compound; space group; system; expt.; functional; remark; result
chalcopyrite copper indium sulfide; I-42d; -; band gap = 1.54 eV (chalcopyrite, 298 K); SOGGA; doubtful: the gap is so narrow that the bands may be crossed or inverted; computed smallest valence-to-conduction band gap at the same k-point 0.052 eV
CdRh₂O₄ spinel; -; keeping the ZnRh₂O₄ lattice; -; r²SCAN; -; computed smallest valence-to-conduction band gap at the same k-point 1.449 eV
wurtzite magnesium telluride; P6₃mc; biaxially strained by -1.5% in the (0001) plane; unstrained MgTe (β, wurtzite, P63mc): band gap = 3.49 eV (direct); HSE12s; -; "computed smallest valence-to-conduction band gap at the same k-point 3.350 eV; E_strain 3.246 meV atom⁻¹; mean in-plane stress (negative in compression) -1.089 GPa"
Cs₂RbTlCl₄; I4/mmm; under uniaxial strain of -1% in the [001] direction; -; GGA-PBEsol; -; computed smallest valence-to-conduction band gap at the same k-point 3.860 eV
SrSbBiO₆; P312; -; -; r²SCAN; -; computed smallest valence-to-conduction band gap at the same k-point 2.483 eV
brownmillerite Sr2In2O5; Ima2; +1.6% uniaxial strain along [100]; -; GGA-PBEsol; -; computed smallest valence-to-conduction band gap at the same k-point 0.944 eV
GeBiTe₂Se; C2; biaxially strained by -0.5% in the (001) plane; -; HSE06+D3(BJ); -; "computed smallest valence-to-conduction band gap at the same k-point 0.488 eV; E_strain 0.371 meV atom⁻¹; mean in-plane stress (negative in compression) -0.398 GPa"
BeZnSn2N4; I-4; -; -; HSE; -; computed smallest valence-to-conduction band gap at the same k-point 1.714 eV